| crystal | symmetry | case | theory | ⁶⁷Zn quadrupolar coupling constant C_Q [MHz] | quadrupole asymmetry parameter | net spin within the atom's Voronoi cell [electrons] | s-projected spin magnetization within the atom's PAW sphere [electrons] | spin-up minus spin-down p occupation in the atom's PAW sphere [electrons] | d contribution to the site's PAW-sphere spin magnetisation [electrons] |
|---|---|---|---|---|---|---|---|---|---|
| wurtzite zinc monoxide | No. 186 | Zn vacancy defect, charge +1, spin 3/2, about C3v symmetry, nucleus: Zn with 4 O at 1.94 to 2.01 Å, 2.01 Å from the atom with the most spin, mean of 3 alike | HSE06 hybrid DFT | 17.8 | 0.24 | 0.009 | -0.005 | -0.005 | 0.019 |